{"compound": "AlSb₂O₆", "space_group": "P321", "method": "r2SCAN meta-GGA", "N(EF) including spin-orbit coupling [per eV per atom]": 0.17}
{"compound": "Ba₃Sr₄In", "space_group": "P4/mmm", "method": "r2SCAN meta-GGA", "modulus of elasticity in shear [GPa]": 8.6, "elastic modulus [GPa]": 21.1, "Poisson's ratio σ": 0.22, "density [g cm⁻³]": 3.37, "bulk modulus B [GPa]": 12.6, "universal anisotropy index (5G_V/GR + KV/KR − 6)": 0.76}